SrRhPdBi2 in P21/m; r2SCAN+rVV10; ε′(633 nm) -4.1; imaginary part of the dielectric function at 633 nm 11
CaPd5Au2 in I4/mmm; DFT (r2SCAN); ε′(633 nm) -5.2; imaginary part of the dielectric function at 633 nm 15
Ta5W4Zn in P4/mmm; DFT (r2SCAN); ε′(633 nm) -0.15; imaginary part of the dielectric function at 633 nm 23
Ti2Ge in P63/mmc; DFT (r2SCAN); ε′(633 nm) 1.1; imaginary part of the dielectric function at 633 nm 19
Ca2MgAgN in P4/mmm; DFT (r2SCAN); ε′(633 nm) 3.3; imaginary part of the dielectric function at 633 nm 2.9
Ba6PtIn2O in Fm-3m; DFT (r2SCAN); ε′(633 nm) 0.83; imaginary part of the dielectric function at 633 nm 7.0
TaAs2 in C2/m; DFT (r2SCAN); ε′(633 nm) 19; imaginary part of the dielectric function at 633 nm 15
LaNi2Ga in R-3m; DFT (r2SCAN); ε′(633 nm) -4.4; imaginary part of the dielectric function at 633 nm 17
La5CoZn2 in Pbam; DFT (r2SCAN); ε′(633 nm) -4.6; imaginary part of the dielectric function at 633 nm 22
Hf2MnAl in P4/mmm; DFT (r2SCAN); ε′(633 nm) 19; imaginary part of the dielectric function at 633 nm 28
ScCo4Cu in F-43m; DFT (r2SCAN); ε′(633 nm) -11; imaginary part of the dielectric function at 633 nm 19
Mg4AgZn2 in R-3m; DFT (r2SCAN); ε′(633 nm) -16; imaginary part of the dielectric function at 633 nm 29
Sc2Cr2C3 in C2/m; DFT (r2SCAN); ε′(633 nm) 7.7; imaginary part of the dielectric function at 633 nm 18
Y6Ag5Al in Cmmm; DFT (r2SCAN); ε′(633 nm) -2.9; imaginary part of the dielectric function at 633 nm 10
Pd5Cu2Si in Pbam; DFT (r2SCAN); ε′(633 nm) -7.6; imaginary part of the dielectric function at 633 nm 18
CaLa4Ga5 in P4/mmm; DFT (r2SCAN); ε′(633 nm) -5.5; imaginary part of the dielectric function at 633 nm 25